We ran MACE-MPA-0+D3(BJ) (machine-learned potential) on rhombohedral BiAlO3 (R3c) (+2.4% biaxial strain in the (11-20) plane, other dimensions held) and found that its strain energy is 11.18 meV per atom and its average in-plane stress (tensile positive) is 6.215 GPa.
We ran LAK on ordered Ga0.5Al0.5As0.5Sb0.5 (R3m, No. 160) (-2% biaxial strain in the (0001) plane) and found that its strain energy is 8.543 meV per atom and its average in-plane stress (tensile positive) is -2.729 GPa.
When Cd2Sn2As2BiSb (C2) (+2.4% uniaxial strain along [100], other dimensions held) is calculated with r²SCAN, the strain energy is 3.968 meV per atom and the uniaxial normal stress (compression negative) is 1.626 GPa.
We ran PET-OMAD-S (machine-learned potential) on galena (PbS) (Fm-3m) (+2% biaxial strain in the (111) plane, other dimensions held) and found that its strain energy is 7.180 meV per atom and its average in-plane stress (tensile positive) is 2.149 GPa.
We ran r²SCAN on AgPbSeF (P4/nmm) (-0.5% biaxial strain in the (001) plane) and found that its strain energy is 0.274 meV per atom and its average in-plane stress (tensile positive) is -0.438 GPa.
We ran PET-OMat-S (machine-learned potential) on Ba4Hf3O10 (I4/mmm, No. 139) (+1.5% shear strain between [100] and [001]) and found that its strain energy is 0.707 meV per atom and its shear stress component is 0.961 GPa.
When Si7C (Pmm2, No. 25) (-1.2% uniaxial strain along [010]) is calculated with Tersoff (force field), the strain energy is 1.278 meV per atom and the uniaxial normal stress (compression negative) is -1.992 GPa.
When AlSiP (P3m1) (-4.5% biaxial strain in the (0001) plane) is calculated with PET-MAD-S 1.6+D3(BJ) (machine-learned potential), the strain energy is 53.53 meV per atom and the average in-plane stress (tensile positive) is -10.16 GPa.
We ran LDA on LiRhS2 (P-3m1, No. 164) (+1.5% shear strain between [0001] and [1-100]) and found that its strain energy is 0.386 meV per atom and its shear stress component is 0.550 GPa.
We ran MACE-MPA-0 (machine-learned potential) on BaAl2O4 (Ama2, No. 40) (+2% biaxial strain in the (001) plane) and found that its strain energy is 6.640 meV per atom and its average in-plane stress (tensile positive) is 3.338 GPa.
When RaSr2Se3 (P-3m1) (+2% biaxial strain in the (11-20) plane) is calculated with PBEsol, the strain energy is 6.354 meV per atom and the average in-plane stress (tensile positive) is 1.528 GPa.
When Pb2Ti3O8 (C2/m, No. 12) (+1.5% biaxial strain in the (010) plane) is calculated with LDA, the strain energy is 3.034 meV per atom and the average in-plane stress (tensile positive) is 2.400 GPa.
When ordered Hg0.4Cd0.6S0.8Se0.2 (R3m, No. 160) (+3% biaxial strain in the (0001) plane, other dimensions held) is calculated with LDA, the strain energy is 18.70 meV per atom and the average in-plane stress (tensile positive) is 3.727 GPa.
When cuprite Cu2O (+1.5% uniaxial strain along [111]) is calculated with LDA+U, the strain energy is 0.097 meV per atom and the uniaxial normal stress (compression negative) is 0.156 GPa.
We ran LDA on ordered PbSe0.5Te0.5 (Pmm2, No. 25) (+2.4% uniaxial strain along [010]) and found that its strain energy is 6.567 meV per atom and its uniaxial normal stress (compression negative) is 2.807 GPa.
We ran rVV10 on AgNCO (Cmcm) (+1.6% biaxial strain in the (010) plane, other dimensions held) and found that its strain energy is 1.118 meV per atom and its average in-plane stress (tensile positive) is 0.693 GPa.
We ran LDA on CdZnSeTe (R3m) (+0.8% biaxial strain in the (10-10) plane) and found that its strain energy is 0.882 meV per atom and its average in-plane stress (tensile positive) is 0.642 GPa.
When wurtzite CdSe (+2.25% shear strain between [1-100] and [0001]) is calculated with mBEEF, the strain energy is 0.692 meV per atom and the shear stress component is 0.334 GPa.
We ran rSCAN on BeZnS2 (P-4m2, No. 115) (+3% biaxial strain in the (001) plane) and found that its strain energy is 11.27 meV per atom and its average in-plane stress (tensile positive) is 3.527 GPa.
We ran PBEsol on ordered Sc0.5In0.25Al0.25N (R3m, No. 160) (+0.75% biaxial strain in the (0001) plane) and found that its strain energy is 1.713 meV per atom and its average in-plane stress (tensile positive) is 3.603 GPa.
When CsRbV2N4 (F-43m) (-1% uniaxial strain along [110]) is calculated with r²SCAN, the strain energy is 0.707 meV per atom and the uniaxial normal stress (compression negative) is -1.273 GPa.
When w-BN (+1.5% shear strain between [11-20] and [1-100]) is calculated with r²SCAN, the strain energy is 1.742 meV per atom and the shear stress component is 6.312 GPa.
We ran PET-MAD-S 1.6+D3(BJ) (machine-learned potential) on beta-V2O5 (P21/m, No. 11) (+1.2% uniaxial strain along [100]) and found that its strain energy is 0.619 meV per atom and its uniaxial normal stress (compression negative) is 1.399 GPa.
We ran PET-OMat-S (machine-learned potential) on Zr2RuSi2 (Immm, No. 71) (+0.5% uniaxial strain along [001]) and found that its strain energy is 0.332 meV per atom and its uniaxial normal stress (compression negative) is 1.266 GPa.
When ScRuCo2C (P4/mmm, No. 123) (+2% biaxial strain in the (001) plane, other dimensions held) is calculated with HSE06 (remark: doubtful), the strain energy is 11.62 meV per atom and the average in-plane stress (tensile positive) is 7.493 GPa.
We ran PBEsol on Al3NPAs (P3m1, No. 156) (+2% uniaxial strain along [1-100], other dimensions held) and found that its strain energy is 2.630 meV per atom and its uniaxial normal stress (compression negative) is 2.358 GPa.
We ran LDA on rhombohedral graphite (C) (R-3m, No. 166) (-3.6% biaxial strain in the (0001) plane, other dimensions held) and found that its strain energy is 100.5 meV per atom and its average in-plane stress (tensile positive) is -56.24 GPa.
When zinc blende ZnS (+2% biaxial strain in the (110) plane) is calculated with Stillinger-Weber (force field), the strain energy is 4.684 meV per atom and the average in-plane stress (tensile positive) is 1.907 GPa.
We ran r²SCAN on GaAl2N3 (P-3m1, No. 164) (-1% uniaxial strain along [11-20]) and found that its strain energy is 1.488 meV per atom and its uniaxial normal stress (compression negative) is -5.370 GPa.
We ran rSCAN on B1 NaCl (+2.4% biaxial strain in the (110) plane) and found that its strain energy is 2.147 meV per atom and its average in-plane stress (tensile positive) is 0.960 GPa.
When Al4CO4 (Cmc21, No. 36) (+1% biaxial strain in the (001) plane) is calculated with MS-PBEl, the strain energy is 1.814 meV per atom and the average in-plane stress (tensile positive) is 2.446 GPa.
When In2BNP2 (Cm, No. 8) (-2.25% uniaxial strain along [001]) is calculated with MACE-MPA-0 (machine-learned potential), the strain energy is 1.240 meV per atom and the uniaxial normal stress (compression negative) is -0.984 GPa.